## ZnSnSbP (space group Cc)
r2SCAN+rVV10 results
average volume per atom: 26.3 Å3/atom

## LiYb6Cu22 (space group Fm-3m)
DFT (r2SCAN) results
average volume per atom: 15.2 Å3/atom

## Pb3BiRu4O14 (space group C2)
DFT (r2SCAN) results
average volume per atom: 12.6 Å3/atom

## HoPd2Ge (space group Pnma)
DFT (r2SCAN) results
average volume per atom: 18.0 Å3/atom

## Li2Hf2Ti2O9 (space group P-3c1)
DFT (r2SCAN) results
average volume per atom: 11.4 Å3/atom

## TcPt4 (space group P63/mmc), no spin
DFT (r2SCAN) results
average volume per atom: 15.1 Å3/atom

## Na2Tl5Ag3Mg2Hg2S14 (space group C222)
DFT (r2SCAN) results
average volume per atom: 25.8 Å3/atom

## CsZr12Si12Te7Se5I (space group Amm2)
DFT (r2SCAN) results
average volume per atom: 23.2 Å3/atom

## GdIn11Ge6Te36 (space group P1)
r2SCAN+rVV10 results
average volume per atom: 37.4 Å3/atom

## Ac5Sb4F3 (space group P-1)
r2SCAN+rVV10 results
average volume per atom: 30.9 Å3/atom

## MgAg6Al2 (space group Immm)
DFT (r2SCAN) results
average volume per atom: 16.7 Å3/atom

## Au2ThBr4Cl2 (space group P4_2/mnm)
r2SCAN+rVV10 results
average volume per atom: 30.7 Å3/atom

## Cs2LiAlAs2 (space group P-4m2)
r2SCAN+rVV10 results
average volume per atom: 27.7 Å3/atom

## Bi4Nb10TcTeO36 (space group P1)
DFT (r2SCAN) results
average volume per atom: 12.9 Å3/atom

## Zr7N8 (space group Fmm2)
DFT (r2SCAN) results
average volume per atom: 12.7 Å3/atom

## RuP3O9 (space group P-1)
DFT (r2SCAN) results
average volume per atom: 14.0 Å3/atom

## CeP2O7 (space group P2_12_12_1)
r2SCAN+U results
average volume per atom: 16.5 Å3/atom

## Sc3MgCu4 (space group Im-3m)
DFT (r2SCAN) results
average volume per atom: 16.6 Å3/atom

## Mo3Co2Si3 (space group Cmcm)
DFT (r2SCAN) results
average volume per atom: 12.9 Å3/atom

## Nd2NiIn (space group Cmcm)
DFT (PBEsol) results
average volume per atom: 24.6 Å3/atom

## LaHf3N4 (space group P6_3/mmc)
DFT (r2SCAN) results
average volume per atom: 12.9 Å3/atom

## CsTaO3 (caesium tantalate) (space group Pbcm)
DFT (r2SCAN) results
average volume per atom: 20.9 Å3/atom

## AgAuV2Mo2O12 (space group P2/c)
r2SCAN+U results
average volume per atom: 13.1 Å3/atom

## Ta4Ag3Al4C2 (space group Pm)
DFT (r2SCAN) results
average volume per atom: 15.3 Å3/atom